Calculated properties

compound  symmetry  theory  remark  formation enthalpy [eV atom⁻¹]
Bi2 Cd1 O6  P-31m  r²SCAN+rVV10  doubtful: it includes the strain energy of another functional's geometry  -1.04
Cu2 Ge1  P4/nmm  DFT-PBEsol  -  0.02
HfNiGe  P4/nmm  MACE-MPA-0 (machine-learned potential)  -  -0.69
Hf2 Ir6 Sc3 Ta1  Cmmm  LDA+SOC  -  -0.87